Q: What does TM give for Sc3Ni2Zn (space group P4/mmm, No. 123)?
A: The formation energy from the elements is -0.40 eV per atom.

Q: What does DFT-HSE06 give for WMo2C3 (space group Amm2, No. 38) (remark: doubtful: it includes the strain energy of another functional's geometry)?
A: The formation energy from the elements is -0.19 eV per atom.

Task: estimate the MACE-MPA-0 (machine-learned potential) result for ZrSi4C2Ge3 (space group Imm2, No. 44).
Answer: formation energy from the elements 0.11 eV per atom

Q: What does vdW-DF3-opt2 give for SrLaPd2P2 (space group P-3m1)?
A: The formation energy from the elements is -1.20 eV per atom.